DFT results

According to r²SCAN, monoclinic Sc<sub>6</sub>C<sub>2</sub>ON<sub>2</sub> (C2/m) has a plasma frequency ω<sub>p</sub> of 1.35 eV, an rms Fermi velocity ⟨v_F²⟩^(1/2) of 2.04 ×10⁵ m/s, a bulk resistivity × electron mean free path of 66.1 ×10⁻¹⁶ Ω m², a lowest plasma frequency ω<sub>p</sub> of 1.28 eV, a maximum plasma frequency of 1.46 eV and a ρλ product along the best axis of 51.5 ×10⁻¹⁶ Ω m².
At the r²SCAN level, rhombohedral Pt<sub>2</sub>Ni<sub>3</sub> (R-3m) shows a magnetic moment at the Pt site of 0.23 μB.
At the r²SCAN level, LiRh(SO4)2 (C2/m) shows an E(VB) − E(VB−1) of 0.13 eV.
According to r²SCAN, Cr2AlB2 (P4/mbm) has a number of 3d electrons per chromium atom in filled states of 5.3, an occupied Cr 3d band center relative to the Fermi level of -2.23 eV, a number of 3p electrons per aluminum atom in filled states of 1.9, an occupied Al 3p band center relative to the Fermi level of -5.12 eV, a number of 2p electrons per boron atom in filled states of 2.6 and an occupied B 2p band center relative to the Fermi level of -4.58 eV.